First-principles data

Compound  Symmetry  Method  Result
CoScP  Pnma  r²SCAN  magnetic Curie temperature 371 K; magnetic ordering temperature in the mean-field approximation 538 K; θCW 538 K; magnon energy bandwidth 532 meV
V2NpRbO8  C2/m  HSE  computed min. direct gap 2.89 eV